Calculated properties

A substitutional tantalum impurity at the carbon site (Ta(C)) in 4H-silicon carbide (4H polytype, quasi-cubic (k) C site, charge +2, 1 unpaired electron, Ta relaxed off the site) was studied in HSE06 (partly with r2SCAN force constants) + T-matrix (remark: not checked against measurements; the defect's scattering is probably a little low; a charged defect's resonance can depend on the cell's size; leaves out scattering by the defect's spin or reorientation; from a small supercell, whose images affect the defect strongly), where its lowest phonon resonance frequency (sharp or broad resonance) in the scattering phase shifts equals 3.1 THz.